Within r2SCAN, the (211) surface of Fe3Ge4Sb3 in Im-3m is found to have a surface energy of 0.59 J/m².
Within PBEsol, the Rb$_3$Cu$_5$Se$_5$ (130) surface in C222$_1$ (remark: perhaps lowered by a distortion) is found to have a surface energy of 0.23 J/m².
Within r2SCAN+rVV10, the AgHgCdInS$_4$ (110) surface in I$\bar{4}$ is found to have a surface energy of 0.69 J/m².
the CsHg$_2$AlTe$_4$ (0001) surface in P3$_1$21 was studied in r2SCAN (remark: may be polar), where its surface energy equals 0.30 J/m².
Within r2SCAN, the Zr$_4$O$_5$N$_2$ (010) surface in P1 is found to have a surface energy of 1.28 J/m².
The (2-1-12) surface of CaBi2O6 in P-31m was studied in r2SCAN, where its surface energy equals 0.83 J/m².
Within r2SCAN+rVV10, the MgHgSb$_4$ (100) surface in F222 is found to have a surface energy of 0.42 J/m².
Within r2SCAN, the (01-11) surface of MgSi7C7 in P3m1 (remark: may be polar) is found to have a surface energy of 2.54 J/m².
the Cs$_2$MgGeTe$_4$ (110) surface in I$\bar{4}$2m was studied in r2SCAN+rVV10 (remark: may be polar), where its surface energy equals 0.67 J/m².
Within r2SCAN, the CdZnO$_2$ (110) surface in Pmc2$_1$ is found to have a surface energy of 0.96 J/m².
Within r2SCAN+rVV10, the (701) surface of Pb2Se11 in P21212 (remark: perhaps lowered by a distortion) is found to have a surface energy of 0.32 J/m².
Within r2SCAN+rVV10, the BeTe (11$\bar{2}$0) surface in P6$_3$mc is found to have a surface energy of 0.57 J/m².
Within r2SCAN, the Ba$_3$TeO$_6$ (11$\bar{1}$) surface in P2$_1$/c is found to have a surface energy of 0.73 J/m².
the Pb$_2$BiCu$_3$O$_7$ (102) surface in Pmmm was studied in r2SCAN (remark: perhaps lowered by a distortion), where its surface energy equals 0.41 J/m².
the MgNiO$_2$ (110) surface in P4/nmm was studied in r2SCAN+U, where its surface energy equals 1.11 J/m².
Within r2SCAN, the (310) surface of Mn4FeAs4 in I4/m is found to have a surface energy of 0.61 J/m².
Within r2SCAN, the FeNiSb$_6$ (110) surface in Pn$\bar{3}$ (no spin) is found to have a surface energy of 0.91 J/m².
the CaGdCoNi$_3$ (20$\bar{2}$5) surface in R3m was studied in r2SCAN, where its surface energy equals 1.34 J/m².
the Li$_4$CuZnGe$_2$ (101) surface in P$\bar{4}$m2 was studied in r2SCAN+rVV10, where its surface energy equals 0.91 J/m².
the AgCuSiTe$_3$ (001) surface in Cc was studied in r2SCAN (remark: may be polar), where its surface energy equals 0.38 J/m².
the Ho$_6$IrO$_{12}$ (0001) surface in R$\bar{3}$ was studied in r2SCAN, where its surface energy equals 0.96 J/m².
Within r2SCAN+rVV10, the CdIn$_6$As$_4$Se$_4$ (110) surface in F$\bar{4}$3m is found to have a surface energy of 0.72 J/m².
the K$_2$HfReO$_6$ (10$\bar{1}$0) surface in P$\bar{6}$m2 was studied in r2SCAN+rVV10 (remark: may be polar), where its surface energy equals 0.82 J/m².
Within r2SCAN+rVV10, the (011) surface of (ClF4)(BF4) in Amm2 (remark: perhaps lowered by a distortion) is found to have a surface energy of 0.30 J/m².